monoclinic Sn3Ge4C3 [Cm, No. 8] was studied in PBE, where its density ρ equals 5.962 g/cc, its average nearest-neighbor distance equals 2.207 Å, its a-axis length equals 12.47 Å, its unit-cell parameter b equals 3.751 Å, its c-axis length equals 9.282 Å and its β angle of the conventional unit cell equals 118.8 °.

Ge3CSi4O16 [C2] was studied in PBE, where its density ρ equals 2.953 g/cc, its average nearest-neighbor distance equals 1.596 Å, its a-axis length equals 15.51 Å, its unit-cell parameter b equals 6.966 Å, its c-axis length equals 6.973 Å and its β angle of the conventional unit cell equals 116.7 °.

Within PBEsol, trigonal ordered Zn0.125Cd0.875Te [P3m1, No. 156] is found to have a density ρ of 5.833 g/cc, an average nearest-neighbor distance of 2.752 Å, an a-axis length of 9.087 Å, a c-axis length of 7.455 Å, an average distance from Cd to its 4 nearest neighbors of 2.807 Å and an average distance from Zn to its 4 nearest neighbors of 2.656 Å.

Within PBE, orthorhombic Cs2Y2Cd2Te5Se [Amm2, No. 38] is found to have a density ρ of 5.078 g/cc, an average nearest-neighbor distance of 3.015 Å, an a-axis length of 11.68 Å, a unit-cell parameter b of 4.524 Å, a c-axis length of 17.15 Å and an average distance from Se to its 3 nearest neighbors of 2.828 Å.

monoclinic TiNbVTaO8 [Pm, No. 6] was studied in r2SCAN, where its density ρ equals 6.146 g/cc, its average nearest-neighbor distance equals 1.930 Å, its a-axis length equals 4.690 Å, its unit-cell parameter b equals 3.043 Å, its c-axis length equals 9.478 Å and its β angle of the conventional unit cell equals 90.64 °.

Within PBEsol, Cs3KPb2O6 [Pm] is found to have a density ρ of 6.188 g/cc, an average nearest-neighbor distance of 2.354 Å, an a-axis length of 6.590 Å, a unit-cell parameter b of 6.056 Å, a c-axis length of 6.847 Å and a β angle of the conventional unit cell of 111.4 °.

orthorhombic SnSeS [Imma, No. 74] was studied in PBE, where its density ρ equals 4.839 g/cc, its average nearest-neighbor distance equals 2.656 Å, its a-axis length equals 7.535 Å, its unit-cell parameter b equals 7.788 Å, its c-axis length equals 10.75 Å and its average distance from S to its 3 nearest neighbors equals 2.618 Å.

monoclinic InGaAl4N6 (indium gallium aluminum nitride) [Cm, No. 8] was studied in PBEsol, where its density ρ equals 4.585 g/cc, its average nearest-neighbor distance equals 1.912 Å, its a-axis length equals 16.68 Å, its unit-cell parameter b equals 3.182 Å, its c-axis length equals 5.138 Å and its β angle of the conventional unit cell equals 90.16 °.

Within PBE+D3(BJ), monoclinic ScBiSb2Te6 [Pm, No. 6] is found to have a density ρ of 6.667 g/cc, an average nearest-neighbor distance of 2.955 Å, an a-axis length of 7.398 Å, a unit-cell parameter b of 4.230 Å, a c-axis length of 10.36 Å and a β angle of the conventional unit cell of 104.1 °.

Within PBEsol, cubic ordered Na1.5Li0.5O [Pn-3m, No. 224] is found to have a density ρ of 2.328 g/cc, an average nearest-neighbor distance of 2.321 Å, an a-axis length of 5.359 Å, an average distance from Li to its 4 nearest neighbors of 2.321 Å and an average distance from Na to its 4 nearest neighbors of 2.321 Å.

Within PBEsol, tetragonal CuAgI2 (copper silver iodide) [P-4m2, No. 115] is found to have a density ρ of 5.952 g/cc, an average nearest-neighbor distance of 2.636 Å, an average distance from Cu to its 4 nearest neighbors of 2.588 Å and an average distance from Ag to its 4 nearest neighbors of 2.781 Å.

Measurements on In (I4/mmm) find a density of 7.31 g/cm³ (A6, 298 K). In [I4/mmm] was studied in PBE, where its density ρ equals 6.936 g/cc and its average distance from In to its 12 nearest neighbors equals 3.391 Å.

Within PBEsol, Y2Sc6AlInN10 [Pm] is found to have a density ρ of 5.194 g/cc, an average nearest-neighbor distance of 2.229 Å, an a-axis length of 5.576 Å, a unit-cell parameter b of 3.220 Å, a c-axis length of 13.12 Å and a β angle of the conventional unit cell of 97.99 °.

rhombohedral Pt3PdBi7Sb (platinum palladium bismuth antimonide) [R3, No. 146] was studied in PBE, where its density ρ equals 12.04 g/cc, its average nearest-neighbor distance equals 2.782 Å, its a-axis length equals 9.548 Å, its c-axis length equals 11.93 Å, its average distance from Bi to its 4 nearest neighbors equals 2.882 Å and its average distance from Sb to its 4 nearest neighbors equals 2.795 Å.

Within PBEsol, monoclinic Cd2HfSnO6 (cadmium hafnium tin oxide) [Cm, No. 8] is found to have a density ρ of 7.585 g/cc, an average nearest-neighbor distance of 2.059 Å, an a-axis length of 12.03 Å, a unit-cell parameter b of 3.252 Å, a c-axis length of 7.225 Å and a β angle of the conventional unit cell of 106.8 °.

Within PBEsol, orthorhombic ordered AlP0.25As0.75 [Amm2, No. 38] is found to have a density ρ of 3.388 g/cc, an average nearest-neighbor distance of 2.417 Å, an a-axis length of 3.982 Å, a unit-cell parameter b of 7.960 Å, a c-axis length of 11.25 Å and an average distance from Al to its 4 nearest neighbors of 2.437 Å.